Simulation summary

[DFT-PBEsol] Mg2VRh5B2 (P4/mbm), Ti substituting for V, 1 in 4: ΔE_sub = -1.06 eV
[HSEsol] TaSn3S8 (P2/m), neutral S vacancy (site 2 of 4), 24-atom cell: DOS near EF (about ±0.4 eV) = 0.120 states/eV per atom
[DFT (r2SCAN)] Ti4Pt3NiGe4 (P-4m2), As substituting for Ge (4-fold site), 1 in 16: calculated width of the largest electronic gap close to EF = 0.773 eV, calculated energy gap between occupied and unoccupied states = 0.000 eV
[DFT (r2SCAN)] MgPt6Pd (Fm-3m), Al substituting for Mg, 1 in 4: lattice parameter along the a axis = 7.848 Å, mean dopant–neighbour distance over the 12 closest atoms = 2.750 Å, atomic volume change ΔΩ/Ω0 = -0.277 %
[hybrid DFT (HSE06)] Cu2Al, (001) film, about 11 Å thick, with In for the outermost Al: electron work function = 4.17 eV
[DFT (r2SCAN)] Nb3VMo2Si2 (Pmm2): average bond length from Nb to its 14 closest atoms = 2.884 Å
[DFT (r2SCAN)] Mg2Cd3Se2Te3 (100) (I-4m2), slab thickness = 4.5 Å: specific surface energy = 0.30 J m⁻²
[DFT (LDA)] Rh2SnPb3 (Fmm2) (remark: doubtful: it includes the strain energy of another functional's geometry): mixing energy relative to RhSn2 and RhPb2 in the I4/mcm structure = 12.66 meV/atom
[r2SCAN+D3(BJ)+SOC] TaSn3S4Se4 (Pm), Te substituting for Se (site 1 of 3), 1 in 8: DOS near EF (about ±0.4 eV) = 0.231 states/eV per atom
[DFT-PBEsol] MnRhCoSi (F-43m), (110) surface, 4.1 Å film: specific surface energy = 2.10 J m⁻²
[DFT-PBEsol] Ti3Pt2NiGe3 (Imm2): volume = 16.4 A^3/atom
[hybrid DFT (HSE06)] InP (001) (P42/mnm), slab thickness = 14.6 Å: ⟨dNN⟩ = 2.513 Å, film thickness measured between the outermost atomic centers = 12.91 Å, minimum nearest-neighbour distance = 2.478 Å
[DFT (r2SCAN)] FePd7 (Fmmm), platinum-for-palladium substitution (next to 12 Pd), site fraction 1/28: DOS near EF (about ±0.4 eV) = 0.879 states/eV per atom, spin polarization around the Fermi energy = -32.19 %, total magnetic moment per cell = 23.41 μ_B, highest spin moment of any atom = 3.603 μ_B
[MACE-MPA-0+D3(BJ) (machine-learned potential)] Cd3Zn2SSe4 (11-20) (R3m), slab thickness = 4.1 Å: specific surface energy = 0.41 J m⁻²
[DFT (r2SCAN)] TaNbC2 (R3m): heat of formation = -0.67 eV per atom
[DFT-PBEsol] MnCo4Ga5 (P4/mmm): volume = 11.7 A^3/atom
[DFT (r2SCAN)] cubic SrTiO3 (Pm-3m), scandium-for-strontium substitution, site fraction 1/8: lattice parameter along the a axis = 3.894 Å, mean dopant–neighbour distance over the 12 closest atoms = 2.665 Å, atomic volume change ΔΩ/Ω0 = -0.992 %
[MACE-MPA-0 (machine-learned potential)] Ba2LaRhO6 (Fm-3m), (110) surface, 12.0 Å film: specific surface energy = 0.99 J m⁻²
[DFT-PBEsol] Ti6Cd2P (P-62m): DOS near EF (about ±0.4 eV) = 1.355 states/eV per atom
[v2-sregTM] ScZrPSe (11-20) (R3m), slab thickness = 7.3 Å: electron work function = 3.64 eV
[hybrid DFT (HSE06)] Au5Ag (010) (Cmmm), slab thickness = 12.4 Å (remark: doubtful): electron work function = 4.87 eV
[DFT (r2SCAN)] Cs3SbTe3 (R3m), zinc-for-antimony substitution, site fraction 1/4: ΔE_sub = 0.54 eV
[hybrid DFT (HSE06)] A15 Ti3Ir (Pm-3n), zinc-for-titanium substitution, 4.17% Zn-doped: DOS near EF (about ±0.4 eV) = 0.817 states/eV per atom
[DFT (r2SCAN)] TiNbWAl (F-43m), neutral tungsten antisite on the titanium site, 32 atoms per supercell, pure elements as reference: formation energy = 1.40 eV
[HSE06+D3] TiP2O6F2 (P-3), 2D form, 1 monolayer: valence band maximum below the vacuum level = 9.70 eV
[DFT-PBEsol] NbNi2 (P63/mmc), neutral niobium antisite on the nickel site (site 1 of 2), Ni-rich limit, 36-atom supercell: formation energy = 1.05 eV
[PET-OMAD-S (machine-learned potential)] NaCuBrI (11-20) (P3m1), slab thickness = 10.8 Å: specific surface energy = 0.12 J m⁻²
[hybrid DFT (HSE06)] triclinic CaGe2O5: calculated width of the largest electronic gap close to EF = 4.644 eV, calculated energy gap between occupied and unoccupied states = 4.644 eV
[DFT-PBEsol] TaVFe2P2 (Pmn21): DOS near EF (about ±0.4 eV) = 0.658 states/eV per atom, mixing energy relative to VFeP and TaFeP in the Pnma structure = 7.207 meV/atom
[MN15] In2GaTeSe2 (P3m1), silicon-for-gallium substitution (next to 1 In and 3 Se), 16.7% Si-doped (remark: doubtful): calculated width of the largest electronic gap close to EF = 0.419 eV, calculated energy gap between occupied and unoccupied states = 0.000 eV, total magnetic moment per cell = 0.500 μ_B, highest spin moment of any atom = 0.055 μ_B
[DFT-PBEsol] HfSi2 (11-20) (P6222), slab thickness = 10.6 Å: electron work function = 3.58 eV [experiment: HfSi2 (Cmcm): work function = 4.51 eV (298 K)]
[DFT-PBEsol] Zr4Co7Ge3Si3 (R3m): DOS near EF (about ±0.4 eV) = 0.524 states/eV per atom